Calculated properties

We ran LAK on r2SCAN geometries on an In atom (bonded to 5 O at 2.05 to 2.19 Å) in InGaZnO₄ (amorphous, low density, 5.24 g/cm³) (pristine, quenched model 4) (remark: such values missed their lab check, which had only other elements; a learned potential made the glass) and found that its ¹¹⁵In quadrupole coupling C_Q (eQV_zz/h) is 164 MHz.